{"compound": "Sn3Si4C3", "space_group": "R3m", "method": "HSE06", "volume per atom [Å3/atom]": 17.7}
{"compound": "ScFeB2O6", "space_group": "R-3", "method": "HSE06", "remark": "not the ground state", "volume per atom [Å3/atom]": 9.5}
{"compound": "CaBePH", "space_group": "P3m1, #156", "method": "MACE-MPA-0 (machine-learned potential)", "volume per atom [Å3/atom]": 13.6}
{"compound": "HfRu2B2", "space_group": "I4/mmm, #139", "system": "P = 8 GPa", "method": "LDA", "volume per atom [Å3/atom]": 11.3}